Computed values

monoclinic Zn2CdSe2S (space group Cc, no. 9) was studied in DFT (LDA) (remark: doubtful: it includes the strain energy of another functional's geometry), where its energy of mixing from CdZn2Se3 and CdZn2S3 in the Cc structure equals 1.607 meV/atom.